Compound & Symmetry & Case & Theory & Remark & Result \\
\hline
AsIn$_{4}$P$_{2}$Sb & #121 & - & DFT (PBEsol) & - & minimum optical phonon frequency ω$_{min}$ at the Γ point (imaginary modes negative) 51.20 1/cm; Tr(κ$_{L}$)/3 at room temperature 14.10 W/m-K; lattice thermal conductivity perpendicular to the c axis at room temperature 14.70 W/m-K; c-axis lattice thermal conductivity at room temperature 12.89 W/m-K; mean κ$_{lat}$ of the monoisotopic crystal at room temperature 14.15 W/m-K \\
NaScBi2O6 & R3 & +3% biaxial strain in the (0001) plane, other dimensions held & DFT (PBEsol) & - & minimum optical phonon frequency ω$_{min}$ at the Γ point (imaginary modes negative) 98.40 1/cm \\
CdHgSe$_{5}$Zn$_{3}$ & #160 & - & Stillinger-Weber (force field) & - & minimum optical phonon frequency ω$_{min}$ at the Γ point (imaginary modes negative) 32.10 1/cm \\
AcO$_{6}$ScW & #149 & - & DFT (r2SCAN) & - & minimum optical phonon frequency ω$_{min}$ at the Γ point (imaginary modes negative) 86.68 1/cm; average high-frequency dielectric constant 4.176; long-wavelength index of refraction (isotropic average) 2.043; birefringence Δn (n$_{e}$ − n$_{o}$) -0.126 \\
BaCaEu$_{4}$ & #123 & - & DFT (PBEsol) & - & minimum optical phonon frequency ω$_{min}$ at the Γ point (imaginary modes negative) 30.41 1/cm \\
silicon (Si) & #206 & - & GFN1-xTB (tight binding) & - & minimum optical phonon frequency ω$_{min}$ at the Γ point (imaginary modes negative) 140.5 1/cm \\
Mn$_{3}$Rh & #221 & +2.25% biaxial strain in the (001) plane, other dimensions held & hybrid DFT (HSE06) & doubtful & minimum optical phonon frequency ω$_{min}$ at the Γ point (imaginary modes negative) 212.5 1/cm \\
CsRbTe$_{2}$ & #26 & - & DFT (r2SCAN) & - & minimum optical phonon frequency ω$_{min}$ at the Γ point (imaginary modes negative) 25.99 1/cm; average high-frequency dielectric constant 4.935; long-wavelength index of refraction (isotropic average) 2.221 \\
Cd$_{2}$MgN$_{4}$W & #121 & - & DFT (r2SCAN) & - & minimum optical phonon frequency ω$_{min}$ at the Γ point (imaginary modes negative) 114.2 1/cm; Tr(κ$_{L}$)/3 at room temperature 18.09 W/m-K; lattice thermal conductivity perpendicular to the c axis at room temperature 18.62 W/m-K; c-axis lattice thermal conductivity at room temperature 17.05 W/m-K; mean κ$_{lat}$ of the monoisotopic crystal at room temperature 18.83 W/m-K \\
Co$_{2}$FeTa$_{2}$V & #12 & - & MACE-MPA-0 (machine-learned potential) & - & minimum optical phonon frequency ω$_{min}$ at the Γ point (imaginary modes negative) 88.45 1/cm \\
AuCaF$_{5}$ & #2 & -0.5% biaxial strain in the (001) plane & DFT (r2SCAN) & - & minimum optical phonon frequency ω$_{min}$ at the Γ point (imaginary modes negative) 54.54 1/cm; average high-frequency dielectric constant 2.276; long-wavelength index of refraction (isotropic average) 1.508 \\
RbIrSe2 & R-3m & - & BLYP & - & minimum optical phonon frequency ω$_{min}$ at the Γ point (imaginary modes negative) 61.42 1/cm \\